vitreous Al3O3N, one triplet O2 molecule, at the bottleneck of one simulation cell, centered 1.4 Å from the nearest atom of the unperturbed glass, shortest guest–host contact O···Al 1.93 Å / rev-vdW-DF2 on r²SCAN+rVV10 geometries (remark: not checked against measurements; a learned potential made the glass; bonds of the glass change; the search can miss sites where the gas takes an electron or reacts; for the intact gas, which may also react with the glass; the gas reacts beyond the saddle; the gas is partly an ion, which semilocal DFT favours; some of the gas's spin passes to the glass; a lower path may be missing) / bottleneck energy of the easiest permeation path through the glass, relative to the permeant in vacuum: 4.72 eV / diffusion barrier (highest point on the lowest-barrier path through the glass, relative to the lowest-energy site): 3.43 eV
vitreous LaAlO3, one N2 molecule, at one cell's bottleneck, in a ring of 2 Al, 2 La and 4 O atoms, centred 1.54 Å from the nearest atom of the undisturbed glass, closest contact N to O 2.32 Å / r²SCAN+rVV10 (remark: not checked against measurements; a learned potential made the glass; bonds of the glass change; a lower path may be missing) / bottleneck energy of the easiest permeation path through the glass, relative to the permeant in vacuum: 3.11 eV / diffusion barrier (highest point on the lowest-barrier path through the glass, relative to the lowest-energy site): 2.50 eV / change in the permeation barrier due to zero-point motion: 0.06 eV